DFT results

According to DFT (r2SCAN), YTiNbO6 (P21/c) has a crystal density of 5.12 g/cm³, a ΔE vs. competing phases of 7 meV/atom and an E_coh of 7.00 eV atom⁻¹.
At the the Bethe-Salpeter equation for an X-ray absorption spectrum (on r²SCAN's bands) level, ordered BeSnAs1.5P0.5 (C2) shows a P K-edge XANES first-peak cross section (BSE) of 0.33 Mb.